DFT results

When tetragonal AgPt₄Fe₃ (P4/mmm, tetragonal) is calculated with r²SCAN, the nearest-neighbour Fe–Pt distance is 2.63 angstrom and the nearest-neighbour Ag–Ag distance is 2.76 angstrom.
We ran r2SCAN+rVV10 on hexagonal Au₂LaBaSb₂ (P6₃/mmc, hexagonal) and found that its nearest-neighbour Au–Sb distance is 2.76 angstrom, its nearest-neighbour La–Au distance is 3.19 angstrom and its nearest-neighbour Ba–Sb distance is 3.53 angstrom.
We ran r²SCAN on orthorhombic InAu₁₀Ba (Pmmm, orthorhombic) and found that its nearest-neighbour Au–Au distance is 2.75 angstrom, its nearest-neighbour Au–In distance is 2.89 angstrom and its nearest-neighbour Ba–Au distance is 3.36 angstrom.
We ran r²SCAN on trigonal Hf₄Mg₂CN (P-3m1, trigonal) and found that its nearest-neighbour Hf–N distance is 2.24 angstrom, its nearest-neighbour Hf–C distance is 2.25 angstrom and its nearest-neighbour Mg–Hf distance is 3.21 angstrom.
We ran r²SCAN on rhombohedral KTlB₂H₈ (R-3m, rhombohedral) and found that its nearest-neighbour B–H distance is 1.22 angstrom, its nearest-neighbour K–H distance is 2.73 angstrom and its nearest-neighbour Tl–H distance is 2.87 angstrom.
We ran r2SCAN+U+rVV10 on KAgFe2I8 (P-3) and found that its nearest-neighbour Fe–I distance is 2.55 angstrom, its nearest-neighbour Ag–I distance is 2.99 angstrom and its nearest-neighbour K–I distance is 4.09 angstrom.
When monoclinic Ga₂PdMg₈ (C2/m, monoclinic) is calculated with r²SCAN, the nearest-neighbour Mg–Pd distance is 2.68 angstrom and the nearest-neighbour Mg–Ga distance is 2.78 angstrom.
When monoclinic BaSCNCl (P2₁/m, monoclinic) is calculated with r²SCAN, the nearest-neighbour C–N distance is 1.18 angstrom, the nearest-neighbour C–S distance is 1.63 angstrom, the nearest-neighbour Ba–N distance is 2.87 angstrom and the nearest-neighbour Ba–Cl distance is 3.17 angstrom.
When monoclinic C₁₂H₉ClN₄O₃ (Cc, monoclinic) is calculated with r2SCAN+rVV10, the nearest-neighbour C–Cl distance is 1.74 angstrom.
We ran r2SCAN+rVV10 on tetragonal Ag₂S (P4/nmm, tetragonal) and found that its nearest-neighbour Ag–S distance is 2.44 angstrom.
When rhombohedral GaInAg₂Sc₄ (R-3m, rhombohedral) is calculated with r²SCAN, the nearest-neighbour Sc–Ga distance is 2.86 angstrom, the nearest-neighbour Sc–Ag distance is 2.91 angstrom and the nearest-neighbour Sc–In distance is 3.02 angstrom.
We ran r²SCAN on orthorhombic In₂PdLa₅ (Pbam, orthorhombic) and found that its nearest-neighbour La–Pd distance is 2.92 angstrom and its nearest-neighbour La–In distance is 3.36 angstrom.
We ran r²SCAN on BaAu4In2Ga (R-3m) and found that its nearest-neighbour Au–In distance is 2.73 angstrom, its nearest-neighbour Au–Ga distance is 2.76 angstrom and its nearest-neighbour Ba–Au distance is 3.47 angstrom.
When tetragonal Zn₅Au₂Ru (I4/mmm, tetragonal) is calculated with r²SCAN, the nearest-neighbour Ru–Zn distance is 2.64 angstrom, the nearest-neighbour Zn–Zn distance is 2.64 angstrom and the nearest-neighbour Au–Zn distance is 2.66 angstrom.
We ran r²SCAN on MnIr3 (I4/mmm) and found that its nearest-neighbour Ir–Ir distance is 2.69 angstrom and its nearest-neighbour Mn–Ir distance is 2.69 angstrom.
When Cm3P2S (Immm) is calculated with r²SCAN, the dNN(Cm–P) is 2.84 angstrom and the dNN(Cm–S) is 2.87 angstrom.
We ran r²SCAN on tetragonal SnInPt₂Ca (P4/nmm, tetragonal) and found that its nearest-neighbour Pt–Sn distance is 2.59 angstrom, its nearest-neighbour Pt–In distance is 2.73 angstrom and its nearest-neighbour Ca–Pt distance is 3.39 angstrom.
We ran r2SCAN+rVV10 on triclinic C₁₂H₁₅ClN₄O₇ (P-1, triclinic) and found that its nearest-neighbour C–Cl distance is 1.72 angstrom.
We ran r²SCAN on orthorhombic WNb₂ (Fmmm, orthorhombic) and found that its nearest-neighbour Nb–W distance is 2.77 angstrom.
When KCd4V3O12 (Cc) is calculated with r²SCAN, the nearest-neighbour V–O distance is 1.68 angstrom, the nearest-neighbour Cd–O distance is 2.21 angstrom and the nearest-neighbour K–O distance is 2.66 angstrom.
We ran r²SCAN on La2Rh4AuSn3 (P-4m2) and found that its nearest-neighbour Rh–Sn distance is 2.58 angstrom, its nearest-neighbour Rh–Au distance is 2.71 angstrom and its nearest-neighbour La–Rh distance is 3.28 angstrom.
When orthorhombic Y₇Ge₃N₂ (Cmmm, orthorhombic) is calculated with r²SCAN, the nearest-neighbour Y–N distance is 2.29 angstrom and the nearest-neighbour Y–Ge distance is 3.05 angstrom.
We ran r²SCAN on tetragonal AuCu₂Pt₅Y₂ (P4/mbm, tetragonal) and found that its nearest-neighbour Pt–Cu distance is 2.51 angstrom, its nearest-neighbour Y–Cu distance is 2.64 angstrom and its nearest-neighbour Pt–Au distance is 2.83 angstrom.
We ran r²SCAN on TiW (Cmmm) and found that its nearest-neighbour W–W distance is 2.70 angstrom and its nearest-neighbour Ti–W distance is 2.71 angstrom.
When Ti4TaRh5 (P4/mmm) is calculated with r²SCAN, the nearest-neighbour Ti–Rh distance is 2.62 angstrom and the nearest-neighbour Ta–Rh distance is 2.84 angstrom.
When orthorhombic ScCuCaTe₃ (Pnma, orthorhombic) is calculated with r2SCAN+rVV10, the nearest-neighbour Cu–Te distance is 2.65 angstrom, the nearest-neighbour Sc–Te distance is 2.87 angstrom and the nearest-neighbour Ca–Te distance is 3.16 angstrom.
We ran r²SCAN on monoclinic TmSO₅H (P2₁/c, monoclinic) and found that its nearest-neighbour H–O distance is 0.97 angstrom, its nearest-neighbour S–O distance is 1.46 angstrom and its nearest-neighbour Tm–O distance is 2.20 angstrom.
When monoclinic Ti₃AlNaO₈ (Cm, monoclinic) is calculated with r²SCAN, the nearest-neighbour Ti–O distance is 1.78 angstrom, the nearest-neighbour Al–O distance is 1.85 angstrom and the nearest-neighbour Na–O distance is 2.41 angstrom.
When monoclinic Pu₂CrCs₂S₆ (C2/m, monoclinic) is calculated with r2SCAN+rVV10, the nearest-neighbour Cr–S distance is 2.48 angstrom, the nearest-neighbour Pu–S distance is 2.71 angstrom and the nearest-neighbour Cs–S distance is 3.44 angstrom.
We ran r²SCAN on CaPdAuGe (P4/nmm) and found that its nearest-neighbour Pd–Ge distance is 2.50 angstrom, its nearest-neighbour Au–Ge distance is 2.60 angstrom and its nearest-neighbour Ca–Au distance is 2.99 angstrom.
We ran r2SCAN+rVV10 on monoclinic VFr₂TeSe₂ (C2/m, monoclinic) and found that its nearest-neighbour V–Se distance is 2.27 angstrom, its nearest-neighbour V–Te distance is 2.51 angstrom and its nearest-neighbour Fr–Se distance is 3.67 angstrom.
When tetragonal Ga₄CuPd₃Ba₂ (P-4m2, tetragonal) is calculated with r²SCAN, the nearest-neighbour Cu–Ga distance is 2.53 angstrom, the nearest-neighbour Pd–Ga distance is 2.53 angstrom and the nearest-neighbour Ba–Pd distance is 3.41 angstrom.